First-principles data

| formula | space group | system | theory | remark | formation energy [eV per atom] |
|---|---|---|---|---|---|
| CoRuCu2Al8 | I4/mmm | - | MACE-MPA-0 (machine-learned potential) | - | -0.28 |
| 1T-PtSe2 | P-3m1, #164 | nanosheet, 1 layer | PBE+D3(BJ) | - | -0.22 |
| ordered W0.5Mo0.5O3 | Imma, #74 | - | vdW-DF-cx | - | -2.15 |
| Hf1 O8 Si2 Zr1 | I-4, #82 | - | PBE | doubtful: it includes the strain energy of another functional's geometry | -3.09 |